First-principles data

Task: estimate the HSE06 result for a neutral arsenic monovacancy (VAs) (site 3 of 7) in In3GaAl3As7 (Imm2, No. 44) (28-site supercell, all Δμ = 0 relative to the elemental phases) (remark: doubtful: it includes the strain energy of another functional's geometry).
Answer: ΔEf 3.30 eV

Q: What does r²SCAN give for a neutral ruthenium-on-tellurium antisite defect (RuTe) (3-fold site) in Ru3Te8 (R-3, No. 148) (33-atom simulation cell, Ru-rich chemical potentials)?
A: The ΔEf is 2.79 eV.